BaYSe2F (P4/mmm, no. 123) by CAM-B3LYP -> V/N 27 Å3/atom
AuVF6 (R-3, no. 148) by TM -> average electron effective mass 3.17 mₑ
BaAg2HfTeS2Se (P1) by PBEsol -> formation energy -1.0 eV per atom
Hf4SnS3Se7 (P3m1, no. 156), +0.8% axial strain in the [1-100] direction by rev-vdW-DF2 -> calculated Eg (direct) 1.071 eV
PuPd2Si2 (I4/mmm, no. 139), (110) plane strained biaxially by +2.4% by r2SCAN -> net spin moment 0.0 Bohr magnetons per atom
Zr3CoPd2Ge3 (Amm2) by PBEsol -> D(E) averaged from about 0.2 eV below to about 0.2 eV above EF 0.705 states/eV per atom
KAlTe2 (P4_2/m, no. 84) by SevenNet-l3i5+D3(BJ) (machine-learned potential) -> θD from the mean sound velocity 98.56 K
Cs2PdZnBr6 (I4/mmm, no. 139) by DD-r2SCANH -> strong-absorption edge at α = 10 × 10⁴ cm⁻¹ 3.176 eV, spectral reflectance at 589 nm 11.95 %, n(589 nm) 2.056, absorption index k at 589 nm 0.000, n(193 nm) 1.474, absorption index k at 193 nm 0.550
Cu2TiSe2Te (Imm2, no. 44) by r2SCAN -> calculated electronic band gap 0.5 eV
SiGe5O12 (Cm, no. 8) by r2SCAN -> shortest center-to-vertex distance in the O coordination polyhedron 1.609 Å, first-shell O bond distance (max.) 1.760 Å
Ag2ZnGa2S5 (Cm), -1% biaxial strain in the (001) plane by r2SCAN -> V/N 21 Å3/atom
MgZrTe2 (P6_3/mmc, no. 194), at 0.5 GPa by r2SCAN -> V/N 25 Å3/atom